Simulation summary

[r²SCAN+rVV10] (2×1) reconstruction of clean Si(001), gain peak (mostly the symmetric Ge-H stretch of GeH2 bonded to Ge) in the infrared difference spectrum (after less before, reacting groups only, field normal to the surface, 20 cm-1 line width) of the step Ge2H6(g) → Ge2H5* + H* (at neighbouring atoms of two dimers in one row (bare Si and bare Si)), 2.4 nm² per periodic cell (remark: not checked against measurements; this method's intensities are noisy on Si and Ge, and weak ones by twofold or more; the product may have lower forms): height-matched single-line IR intensity gained per simulation cell = 39 km/mol